Crystal & Symmetry & System & Method & Remark & Result & observed \\
\hline
BaCuSF & P4/nmm & on the lattice of BaCuSeF & PBEsol & - & electron effective mass m* 0.47 m_0 & - \\
SrMnSbF & P4/nmm & uniaxial strain ε = -1.5% along [001] & PBEsol & - & largest atomic spin magnetic moment 3.510 μ_B; strain energy per atom 0.620 meV atom⁻¹; uniaxial stress (tension positive) -0.572 GPa & - \\
m-zirconium(IV) oxide & - & uniaxial strain ε = +0.75% along [010] & PBEsol & - & electron effective mass m* 1.31 m_0 & - \\
ordered Mg$_{0.5}$Zn$_{0.5}$La$_3$ & P4/mmm & - & PET-OMAD-S (machine-learned potential) & - & G$_H$ 11.94 GPa; polycrystalline Young's modulus (Hill) 32.07 GPa; elastic modulus C$_{11}$ 48.98 GPa; elastic modulus C$_{12}$ 29.52 GPa; elastic modulus C$_{13}$ 25.42 GPa; elastic modulus C$_{33}$ 48.49 GPa & - \\
MgZnGa4O8 & F-43m & - & SevenNet-l3i5 (machine-learned potential) & - & min. optical phonon freq. at Γ (imag. as negative) 118.7 cm^-1 & - \\
Ge3C & P2/m & - & r2SCAN & - & density of states N(E) averaged over approximately E$_F$ ± 0.2 eV 0.131 states/eV per atom & - \\
Au$_3$Cu$_5$Sn$_8$ & Pm & uniaxial strain ε = +3% along [001] & WC & - & density of states N(E) averaged over approximately E$_F$ ± 0.4 eV 0.330 states/eV per atom & - \\
ordered Ba$_{0.5}$Sr$_{0.5}$Ni$_2$ & Pnma & - & PBE & - & heat of formation 0.09 eV/atom & - \\
β-tridymite silicon(IV) oxide & P6$_3$/mmc & strained +1.5% in shear between [1-100] and [11-20] & revPBE+D3(BJ) & - & electron effective mass m* 3.76 m_0 & SiO2 (amorphous): electron mass = 0.5 m_e (film, tunnelling effective mass, thermally grown thin oxide, Fowler-Nordheim tunnelling) \\
MgZn5S3Se3 & P3m1 & - & r2SCAN & - & electron effective mass m* 0.18 m_0 & - \\
Ag$_2$S (disilver sulfide) & Cmcm & under biaxial strain of -1% in the (001) plane & RPBE & - & min. optical phonon freq. at Γ (imag. as negative) 32.35 cm^-1 & - \\
Y$_3$AlIn$_2$N$_6$ & P31m & - & HSE06@PBE & - & calculated E$_g$ 1.72 eV & - \\
Fe$_2$Re & P6$_3$/mmc & - & PBE & - & volumetric mass density 13.97 g/cm³; average nearest-neighbor distance 2.430 Å; unit-cell edge length a 4.624 Å; c 7.650 Å; mean distance between the rhenium site and the 16 closest atoms 2.751 Å & - \\
ScYAl$_2$O$_6$ & P-3m1 & - & PBEsol & - & unit-cell edge length a 3.330 Å; c 11.45 Å; volumetric mass density 4.285 g/cm³; average nearest-neighbor distance 1.922 Å; shortest O–neighbor distance in the first coordination shell 1.833 Å; d$_{max}$ from O to its first coordination shell 1.923 Å & - \\
TiRuO3 & R-3 & - & revTPSS & - & calculated smallest direct gap 0.610 eV & - \\
Fe$_2$PtPd & P4/mmm & - & EAM (force field) & - & G$_H$ 55.44 GPa; polycrystalline Young's modulus (Hill) 151.8 GPa; elastic modulus C$_{11}$ 256.1 GPa; elastic modulus C$_{12}$ 171.9 GPa; elastic modulus C$_{13}$ 178.4 GPa; elastic modulus C$_{33}$ 199.3 GPa & - \\
SrCaPb$_2$O$_6$ & P4/mmm & - & revTPSS & doubtful: it includes the strain energy of another functional's geometry & heat of formation -1.59 eV/atom & - \\
In$_3$GaSe$_2$S$_2$ & P3m1 & under biaxial strain of -3% in the (0001) plane & PBE+D3(BJ) & - & hole effective mass m$_h$* harmonically averaged over directions 0.314 m_0; strain energy per atom 14.79 meV atom⁻¹; mean in-plane stress σ$_∥$ (positive = tensile) -3.060 GPa & - \\
ordered Hf$_{0.4}$Ti$_{0.6}$O$_2$ & C2/m & - & MACE-MPA-0 (machine-learned potential) & - & min. optical phonon freq. at Γ (imag. as negative) -175.9 cm^-1 & - \\
TiSn$_3$S$_7$Se & P3m1 & - & PET-OMat-S+D3(BJ) (machine-learned potential) & - & G$_H$ 19.86 GPa; polycrystalline Young's modulus (Hill) 50.75 GPa; elastic modulus C$_{11}$ 128.4 GPa; elastic modulus C$_{12}$ 38.37 GPa; elastic modulus C$_{13}$ 11.99 GPa; elastic modulus C$_{33}$ 35.55 GPa & - \\
TaNbV$_2$O$_{10}$ & Pm & - & r2SCAN & - & volume 13.0 Å3/atom & - \\
Ti$_2$MoFe & P2/m & - & EAM (force field) & doubtful: it relaxed to a cell whose proportions differ from the given one's by over 8%; without LO-TO splitting & maximum zone-center phonon frequency (no LO-TO splitting) 346 cm^-1 & - \\
BeZnSeTe & P3m1 & - & r²SCAN+D3(BJ) & doubtful: it includes the strain energy of another functional's geometry & heat of formation -0.65 eV/atom & - \\
Hf$_5$ZrN$_6$ & P2/m & under biaxial strain of -1% in the (001) plane & r2SCAN & - & volume 11.4 Å3/atom & - \\